Calculated properties

rubidium hexacyanocobaltate(III) (Rb3Co(CN)6) (space group P21/c, #14), p-type carriers by HSE06+SOC (remark: The holes are so heavy that they may hop rather than move in bands, which the calculation assumes) -> maximum S²σ/τ at 300 K 1.5 ×10¹⁰ W/(m K² s), maximum S²σ/τ at 600 K 1.9 ×10¹⁰ W/(m K² s), maximum S²σ/τ at 900 K 1.9 ×10¹⁰ W/(m K² s)
barium metaniobate (BaNb2O6) (space group Pmma, #51) by r²SCAN -> nearest-neighbour Nb–O distance 1.94 Å, nearest-neighbour Ba–O distance 2.80 Å